Computed values

* Al4 Ta1 Ti1 (space group Amm2): PBE near-Fermi-level density of states (DOS, window half-width ≈ 0.2 eV) 0.427 states/eV per atom